Computed values

Calculations on a shorted capacitor of polar (Pca21) Hf0.5Zr0.5O2 (001) between Mo(110) electrodes (8 cation planes thick, ordered alloy, at +2% biaxial strain, bcc Mo strained to fit the film, abrupt single-domain model, polarization counted from cubic fluorite) with PBEsol on r2SCAN+rVV10 geometries (remark: the same calculation in r2SCAN+rVV10 missed its lab check; includes any change in the interface's bonding) yield a change in the interfacial barrier EC − EF on ferroelectric switching (P away from minus toward the electrode) of -0.15 eV.
Calculations on a shorted capacitor of tetragonal (P4mm) PbZr0.5Ti0.5O3 (001) between Au(001) electrodes (16 cation planes thick, ending in (Zr,Ti)O2 below and PbO above, ordered alloy, fcc Au strained to fit the film, abrupt single-domain model, at the bottom electrode) with RPBE on r2SCAN+rVV10 geometries (remark: the same calculation in r2SCAN+rVV10 missed its lab check; sensitive to the k-mesh; includes any change in the interface's bonding) yield a change in the interfacial barrier EC − EF on ferroelectric switching (P away from minus toward the electrode) of 1.21 eV.
With spin-polarized r2SCAN+rVV10 on geometries relaxed without spin, we obtain for a short-circuited TiN(111)/ZrO2(001)/TiN(111) capacitor with a polar Pca2_1 film and Ti-terminated electrodes (8 cation planes thick, rock-salt TiN strained to fit the film, abrupt single-domain model, polarization counted from cubic fluorite, with 1/2 N added for each outermost cation at its top interface, at the bottom electrode) (remark: the same calculation in r2SCAN+rVV10 missed its lab check; a band edge is near the Fermi level in r2SCAN+rVV10, so carriers may spill into the film; electrons in the film probably pin an interface's barrier; includes any change in the interface's bonding) a change in the interfacial barrier EC − EF on ferroelectric switching (P away from minus toward the electrode) of 0.63 eV.
Calculations on the Mo/o-ZrO2/Mo stack in short circuit ((001)-oriented Pca2_1 film, (110)-oriented metal) (8 cation planes thick, bcc Mo strained to fit the film, abrupt single-domain model, polarization counted from cubic fluorite, with 1 O added for each outermost cation at its top interface, at the bottom electrode) with TASK on r2SCAN+rVV10 geometries (remark: the same calculation in r2SCAN+rVV10 missed its lab check; includes any change in the interface's bonding) yield a change in the interfacial barrier EC − EF on ferroelectric switching (P away from minus toward the electrode) of -0.01 eV.
Calculations on the short-circuited TaC(111)/wz-ZnO(0001)/TaC(111) heterostructure with each electrode terminated by its Ta plane (8 cation planes thick, rock-salt TaC strained to fit the film, single domain) with LDA on r2SCAN+rVV10 geometries (remark: the same calculation in r2SCAN+rVV10 missed its lab check; an interface reacted; sensitive to the k-mesh; carriers spilled into the film in r2SCAN+rVV10, so barriers and fields reflect a pinned band edge, not the interface; includes any change in the interface's bonding) yield a change in the interfacial barrier EC − EF on ferroelectric switching (P away from minus toward the electrode) of -0.74 eV.
Calculations on the Nb(111)/w-Al0.67Sc0.33N(0001)/Nb(111) capacitor in short circuit (8 cation planes thick, ordered alloy with zigzag chains of the rarer cation, bcc Nb strained to fit the film, abrupt single-domain model) with TASK on r2SCAN+rVV10 geometries (remark: the same calculation in r2SCAN+rVV10 missed its lab check; the electrode is strained by up to 5.3%; includes any change in the interface's bonding) yield a change in the interfacial barrier EC − EF on ferroelectric switching (P away from minus toward the electrode) of 0.22 eV.
Calculations on tetragonal (P4mm) BaTiO3(001) sandwiched between short-circuited Pt(001) electrodes (25 cation planes thick, ending in BaO, fcc Pt strained to fit the film, abrupt single-domain model) with PBEsol with a finer k-mesh on r2SCAN+rVV10 geometries (remark: the same calculation in r2SCAN+rVV10 missed its lab check; includes any change in the interface's bonding) yield a change in the interfacial barrier EC − EF on ferroelectric switching (P away from minus toward the electrode) of -0.48 eV.
With RPBE on r2SCAN+rVV10 geometries, we obtain for the Ru/o-Hf0.5Zr0.5O2/Ru stack in short circuit ((111)-oriented Pca2_1 film, (0001)-oriented metal) (6 cation planes thick, ordered alloy, hcp Ru strained to fit the film, single domain, polarization counted from cubic fluorite, with Ga in place of all the outermost cations and 1/2 O removed for each outermost cation at its top interface, at the top electrode) (remark: the same calculation in r2SCAN+rVV10 missed its lab check; an interface reacted; includes any change in the interface's bonding) a change in the interfacial barrier EC − EF on ferroelectric switching (P away from minus toward the electrode) of -0.46 eV.